GGA-PBE run on MnFe₃ (space group C2/m), +3% strain applied along the [001] axis finished: unit cell dimension a = 4.348 Å, cell length b = 2.451 Å, unit-cell parameter c = 8.454 Å, calculated density = 8.277 g/cm3, average nearest-neighbor distance = 2.451 Å, smallest first-neighbour distance of iron = 2.451 Å